DFT results

Crystal & Symmetry & Case & Functional & Result \\
\hline
SnTiSe$_{4}$ & C2/m & biaxially strained by -1.2% in the (100) plane & HSE06+D3(BJ) & density of states within about 0.2 eV of the Fermi level 0.159 states/eV per atom; energy relative to the unstrained cell 2.729 meV/atom; mean in-plane stress, positive in tension -1.498 GPa \\
W$_{2}$GeSi$_{3}$ & Cm & - & TM & density of states within about 0.2 eV of the Fermi level 0.098 states/eV per atom \\
ZrTi2NbN4 & P4/mmm & - & rVV10+SOC & density of states within about 0.2 eV of the Fermi level 0.425 states/eV per atom \\
MoW$_{3}$ & Cmmm & - & DFT-HSE06 & density of states within about 0.2 eV of the Fermi level 0.361 states/eV per atom \\